compound, symmetry, system, theory, result
RaCaPd₂O₆, "P3m1, #156", -, MS1, mean electron effective mass 2.54 electron masses
gallium orthotantalate (GaTaO₄), "Cmmm, #65", "+3% [100] uniaxial strain, lateral dimensions fixed", r2SCAN meta-GGA, "energy relative to the unstrained cell 16.73 meV/atom; uniaxial stress, positive in tension 16.15 GPa"
CoBi, P63/mmc, -, DFT (PBEsol), density 12.33 g/cm³; mean distance to the nearest neighbour 2.636 Å; lattice constant a 3.985 Å; lattice constant c 5.248 Å; mean distance from the Bi site to its 6 nearest neighbours 2.648 Å
NbF4, I4/mmm, -1% uniaxial strain along [100], r2SCAN+rVV10, lowest optical phonon at the zone centre (negative if imaginary) 79.81 cm⁻¹
SrSn4Se2S3, Imm2, -, r2SCAN meta-GGA, theoretical band gap 0.32 eV
Na₂AgAuSe₂, "P6̄m2, #187", -, WC, formation energy -0.55 eV per atom
Na2AgBi, Cmcm, -, HSE06 hybrid DFT, volume 27.8 Å³ per atom
Fe2Pd2Al, R-3m, on the lattice of Fe2Co2Al, HISS, net magnetic moment 1.30 μB per atom